Calculated properties

formula  space group  method  formation energy [eV/atom]
HgIr2S4  Fd-3m  DFT-r2SCAN  -0.47